Computed values

Mg2Rh5ZnAs2 in P4/mbm by r2SCAN => ε2^inter(3 eV) 10, ε2^inter(5 eV) 6.8
ytterbium(II) hydride (YbH2) in P6_3/mmc by r2SCAN => ε2^inter(3 eV) 2.3, ε2^inter(5 eV) 3.2
PrScGe in I4/mmm by r2SCAN => ε2^inter(0.5 eV) 18, ε2^inter(0.75 eV) 15, ε2^inter(1 eV) 18, ε2^inter(1.25 eV) 15, ε2^inter(1.5 eV) 19, ε2^inter(2 eV) 18
Sc5Sb4Te in Immm by r2SCAN+rVV10 => ε2^inter(0.5 eV) 6.3, ε2^inter(0.75 eV) 8.0, ε2^inter(1 eV) 11, ε2^inter(1.25 eV) 11, ε2^inter(1.5 eV) 11, ε2^inter(2 eV) 13